Computed values

Formula & System & Theory & Remark & Result \\
\hline
amorphous Si3N4 (NH2: 4.3 nm⁻², NH: 4.3 nm⁻²) & surface N atom (bonded to H and 2 Si, and to In of the adsorbate; 0.8 Å below the adsorbate-free surface's top heavy atom) beside reacted InMe3 (split into C2H6In (on N) and CH3 (on Si)), at a coverage of 0.86/nm² & r2SCAN+rVV10 & one small patch, and a learned potential made the glass; the surface is metastable, as it has a lower form; other products may be lower & r(N-H) 1.02 Å; minimum bond distance r_min(N–Si) 1.77 Å; maximum N–Si bond length 1.86 Å; interatomic distance of the N-In bond (substrate to adsorbate) 2.27 Å \\
amorphous SiO2 with 4.1 Si-CH3 groups/nm² & N atom (in a molecule with no bond to the surface; bonded to 2 H and C; donating an H bond to O) of intact adsorbed (3-aminopropyl)triethoxysilane, at a coverage of 0.69/nm² & r2SCAN+rVV10 & one small patch, and a learned potential made the glass & r(N-H) 1.01 Å; r(N-C) 1.46 Å; r(H···O) as hydrogen-bond donor 2.21 Å; Δz above the uppermost heavy atom of the adsorbate-free surface -0.5 Å \\
bare Ru(0001) & N atom (bonded to H and 2 C, and to Ru of the surface) of intact adsorbed imidazole, coverage 0.99 per nm² & r2SCAN+rVV10 & - & r(N-H) 1.01 Å; minimum bond distance r_min(N–C) 1.44 Å; maximum N–C bond length 1.46 Å; N(adsorbate)-Ru(surface) bond distance 2.15 Å; Δz above the uppermost heavy atom of the adsorbate-free surface 2.1 Å \\